Calculated properties

1. amorphous SiO2 with 4.1 OH/nm², full inhibitor layer of pyrrole (bound by pyrrole + OH* → C4H4N* + H2O), 1.45 nm² slab cell, inhibitor loading 2.8 molecules/nm²: r2SCAN+rVV10 (remark: this method missed its lab check on layers' densities and losses; one patch of a glass that a learned potential made; the full layer is unfavourable at 200 °C and 100 Pa; the slab has a lower form; this layer may not form) mean per-molecule reaction energy (ΔE) 0.54 eV, re-adsorption reaction energy of the least strongly bound molecule 0.78 eV